Computed values

* monoclinic HfO₂, interstitial nickel, spin magnetic moments of 1 and 0 μB in charge states -1 and -2, respectively: DD-r2SCAN (remark: one charge is never the lowest (negative U); a lower electronic state was found; one vibration describes it poorly; the carrier changes its orbital on the way; the host also self-traps holes; such barriers missed their lab check, and real ones can be far lower) Marcus barrier height for hole trapping at the defect with charge -2 2.42 eV